Computed values

gaseous TaCl4, name: tantalum tetrachloride by ωB97X-D3(BJ) → Ta–Cl interatomic distance (central atom to ligand) 2.276 Å, smallest Cl–Ta–Cl valence angle 103 °, widest Cl–Ta–Cl angle 123 °
gaseous TaClBr2⁺, doublet, cation of: dibromochlorotantalum by ωB97X-D3(BJ) → d(Ta–Cl) 2.204 Å, Ta–Br interatomic distance (central atom to ligand) 2.341 Å, Br–Ta–Br angle 120 °, Br-Ta-Cl bond angle 120 °
gaseous TaCl2(NH2)⁺, doublet, cation of: amidodichlorotantalum by ωB97X-D3(BJ) → Ta–Cl interatomic distance (central atom to ligand) 2.218 Å, d(Ta–N) 1.902 Å, Cl–Ta–Cl angle 126 °, Cl-Ta-N bond angle 117 °
gaseous TaCl(OMe), name: chloro(methoxo)tantalum by ωB97X-D3(BJ) (remark: a ground state's spin is unsure) → d(Ta–Cl) 2.299 Å, d(Ta–O) 1.845 Å, Cl-Ta-O bond angle 180 °
gaseous TaCl2(OEt), name: dichloro(ethoxo)tantalum by ωB97X-D3(BJ) → Ta–Cl interatomic distance (central atom to ligand) 2.278 Å, d(Ta–O) 1.821 Å, Cl–Ta–Cl angle 123 °, smallest Cl–Ta–O bond angle 118 °, maximum Cl-Ta-O angle 119 °
pre-reaction complex of the gas-phase protolysis TaCl₅ + CH₃CH(CH₃)OH → Ta(CH₃CH(CH₃)O)Cl₄ + HCl, singlet state by ωB97X-D3(BJ) → Ta-Cl bond length (bond that breaks during the reaction) 2.34 Å, Mayer bond order (MBO) of the Ta–Cl bond cleaved during the reaction 1.06, H-O bond length (bond that breaks during the reaction) 0.97 Å, Mayer bond order (MBO) of the H–O bond cleaved during the reaction 0.92, Ta-O internuclear distance for the bond formed in going from reactants to products 2.23 Å, Mayer bond order for the tantalum–oxygen bond established in the course of the reaction 0.38
gaseous TaCl3(OiPr)⁺, singlet, cation of: trichloro(isopropoxo)tantalum by ωB97X-D3(BJ) → Ta–Cl interatomic distance (central atom to ligand) 2.226 Å, d(Ta–O) 1.775 Å, smallest Cl–Ta–Cl valence angle 110 °, widest Cl–Ta–Cl angle 111 °, smallest Cl–Ta–O bond angle 108 °, maximum Cl-Ta-O angle 109 °
ligand-exchange pathway from TaCl₅ + AlI₃ to TaCl₄I + AlClI₂ in the gas phase by ωB97X-D3(BJ) → length of the reacting Ta–Cl bond in the first reactant 2.27 Å, Mayer bond order of the reacting Ta-Cl bond in the first reactant 1.22, Hirshfeld partial charge on the Ta atom of the first reactant 0.61 e, second reactant's reacting Al–I bond length 2.43 Å, Mayer bond order of the second reactant's reacting aluminum–iodine bond 1.29, Al Hirshfeld charge (reactant 2) 0.35 e
intermediate of the proton-transfer (protolysis) reaction TaCl₅ + N₂H₄ → Ta(NH₂NH)Cl₄ + HCl in the gas phase, S = 0, reacting bonds present: only the original H-N and the newly formed Ta-N by ωB97X-D3(BJ) → Ta-Cl bond length (bond that breaks during the reaction) 4.31 Å, Mayer bond order (MBO) of the Ta–Cl bond cleaved during the reaction 0.04, H-N bond length (bond that breaks during the reaction) 1.08 Å, Mayer bond order (MBO) of the H–N bond cleaved during the reaction 0.78, Ta-N internuclear distance for the bond formed in going from reactants to products 2.17 Å, Mayer bond order for the tantalum–nitrogen bond established in the course of the reaction 1.19
ligand-exchange pathway from TaF₅ + SiCl₄ to TaClF₄ + SiCl₃F in the gas phase by ωB97X-D3(BJ) → distance between the newly bonded Ta and Cl atoms in the first product 2.27 Å, Ta-Cl Mayer BO (bond formed, product 1) 1.19, Hirshfeld charge of Ta in the first product 0.93 e, r(Si–F) for the bond formed in the second product 1.58 Å, Mayer bond order of the new Si-F bond in the second product 1.18, charge on the silicon centre in the second product by Hirshfeld partitioning 0.42 e
TaCl₅ + Si₂H₆ → TaHCl₄ + SiH₃SiH₂Cl ligand-exchange transition state in the gas phase, singlet reaction channel by ωB97X-D3(BJ) → length of the breaking Ta–Cl bond 2.56 Å, Mayer bond order of the breaking Ta–Cl bond 0.51, length of the breaking Si–H bond 1.79 Å, Mayer bond order of the breaking Si–H bond 0.32, r_Ta–H (forming bond) 1.81 Å, MBO of the forming Ta–H bond 0.58
abstraction TaCl₅(g) + SiH₃(g) → TaCl₄(g) + SiH₃Cl(g) by ωB97X-D3(BJ) → length of the reacting Ta–Cl bond in the first reactant 2.27 Å, Mayer bond order of the reacting Ta-Cl bond in the first reactant 1.22, Hirshfeld partial charge on the Ta atom of the first reactant 0.61 e
formation of Ta(SiH₂Cl)Cl₄ from TaCl₅ and SiH₂ via gas-phase insertion by ωB97X-D3(BJ) → length of the reacting Ta–Cl bond in the first reactant 2.27 Å, Mayer bond order of the reacting Ta-Cl bond in the first reactant 1.22, Hirshfeld partial charge on the Ta atom of the first reactant 0.61 e
TaCl₅ + (CH₃)₃CNH₂ → Ta((CH₃)₃CNH)Cl₄ + HCl (protonolysis, gas phase) by ωB97X-D3(BJ) → length of the reacting Ta–Cl bond in the first reactant 2.27 Å, Mayer bond order of the reacting Ta-Cl bond in the first reactant 1.22, Hirshfeld partial charge on the Ta atom of the first reactant 0.61 e, second reactant's reacting H–N bond length 1.02 Å, Mayer bond order of the second reactant's reacting hydrogen–nitrogen bond 0.99
the transition state of the gas-phase ligand exchange TaCl5 + SiH2Cl2 → TaHCl4 + SiHCl3, singlet path by ωB97X-D3(BJ) → length of the breaking Ta–Cl bond 2.54 Å, Mayer bond order of the breaking Ta–Cl bond 0.53, length of the breaking Si–H bond 1.66 Å, Mayer bond order of the breaking Si–H bond 0.45, r_Ta–H (forming bond) 1.87 Å, MBO of the forming Ta–H bond 0.45
gaseous TaCl3 by PBE0-D3(BJ) (remark: a ground state's spin is unsure) → central-atom-to-ligand Ta-Cl distance 2.247 Å, IAO atomic charge at the Ta center 0.83 e, Q_Bader of the central Ta 1.73 e
the gas-phase ligand exchange TaF5 + TiCl4 → TaClF4 + TiCl3F by ωB97X-D3(BJ) → distance between the newly bonded Ta and Cl atoms in the first product 2.27 Å, Ta-Cl Mayer BO (bond formed, product 1) 1.19, Hirshfeld charge of Ta in the first product 0.93 e, r(Ti–F) for the bond formed in the second product 1.73 Å, Mayer bond order of the new Ti-F bond in the second product 1.03, charge on the titanium centre in the second product by Hirshfeld partitioning 0.52 e
the product complex of the gas-phase abstraction TaCl5 + CH3 → TaCl4 + CH3Cl, doublet by ωB97X-D3(BJ) → Ta-Cl bond length (bond that breaks during the reaction) 2.66 Å, Mayer bond order (MBO) of the Ta–Cl bond cleaved during the reaction 0.37, C-Cl internuclear distance for the bond formed in going from reactants to products 1.78 Å, Mayer bond order for the carbon–chlorine bond established in the course of the reaction 0.92
ligand-exchange pathway from Ta(CH₃)₃Cl₂ + Si₂H₆ to TaH(CH₃)₃Cl + SiH₃SiH₂Cl in the gas phase by ωB97X-D3(BJ) → length of the reacting Ta–Cl bond in the first reactant 2.33 Å, Mayer bond order of the reacting Ta-Cl bond in the first reactant 1.11, Hirshfeld partial charge on the Ta atom of the first reactant 0.68 e, second reactant's reacting Si–H bond length 1.49 Å, Mayer bond order of the second reactant's reacting silicon–hydrogen bond 0.95, Hirshfeld charge of the reacting Si atom in the second reactant 0.2 e
gas-phase adduct of TaCl₅ with CH₃OH preceding protonolysis to Ta(CH₃O)Cl₄ and HCl, singlet state by ωB97X-D3(BJ) → Ta-Cl bond length (bond that breaks during the reaction) 2.35 Å, Mayer bond order (MBO) of the Ta–Cl bond cleaved during the reaction 1.04, H-O bond length (bond that breaks during the reaction) 0.97 Å, Mayer bond order (MBO) of the H–O bond cleaved during the reaction 0.92, Ta-O internuclear distance for the bond formed in going from reactants to products 2.27 Å, Mayer bond order for the tantalum–oxygen bond established in the course of the reaction 0.37
ligand-exchange pathway from TaCl₅ + SiH₂Cl₂ to TaHCl₄ + SiHCl₃ in the gas phase by ωB97X-D3(BJ) → length of the reacting Ta–Cl bond in the first reactant 2.27 Å, Mayer bond order of the reacting Ta-Cl bond in the first reactant 1.22, Hirshfeld partial charge on the Ta atom of the first reactant 0.61 e, second reactant's reacting Si–H bond length 1.47 Å, Mayer bond order of the second reactant's reacting silicon–hydrogen bond 0.94, Si Hirshfeld charge (reactant 2) 0.35 e
gaseous TaCl(OEt)⁺, triplet, cation of: chloro(ethoxo)tantalum by ωB97X-D3(BJ) (remark: a ground state's spin is unsure) → d(Ta–Cl) 2.230 Å, d(Ta–O) 1.787 Å, Cl-Ta-O bond angle 123 °